Computed values

## GeHfO₄ (P2₁/c), (011) surface plane
DFT-r2SCAN results
remark: perhaps lowered by a distortion
surface formation energy: 0.79 J/m2

## AsIn₁₅IrO₆₄V₁₅ (P1)
DFT-r2SCAN results
formation enthalpy: -2.15 eV/atom